DFT results

PW91 run on zinc-blende CdS (space group F-43m), +1.5% uniaxial strain along [001] finished: E_strain = 0.500 meV per atom, longitudinal stress in uniaxial tension (+) or compression (−) = 0.467 GPa
rev-vdW-DF2 run on trigonal ScGe2SbSe5 (space group P3m1, trigonal) finished: hole conductivity effective mass (directional harmonic mean) = 0.805 m₀
PBE run on TiTe (space group Fm-3m) (remark: not the ground state; doubtful) finished: ⟨vF⟩ = 2.543 10⁵ m/s
PBE run on monoclinic LaY5O9 (space group Cm, monoclinic), +1.6% biaxial strain parallel to (001), zero out-of-plane strain finished: effective mass of electrons = 1.14 m₀
PBE+D3(BJ) run on trigonal PbSiP2 (space group P3m1, trigonal) finished: computed band gap = 0.16 eV
WC run on cubic HgAl2S4 (space group Fd-3m, cubic) finished: computed band gap = 1.19 eV
PBEsol run on monoclinic SnCd3Se2Te2 (space group Pm, monoclinic), lattice parameters set to SnGe3Se2Te2 values finished: mean density of states in a window of roughly ±0.2 eV centred on EF = 0.243 states/eV per atom
LDA run on hexagonal MnAs (space group P6_3/mmc, hexagonal), initialized in the wurtzite phase (remark: not the ground state) finished: mean density of states in a window of roughly ±0.2 eV centred on EF = 0.856 states/eV per atom, spin polarisation near the Fermi level = -21.28 %, largest local magnetic moment (spin contribution) = 2.377 μ_B, E − E(Pnma) = 501.7 meV per atom; vs observed: ordered moment = 3.4 μB (NiAs type, for Mn)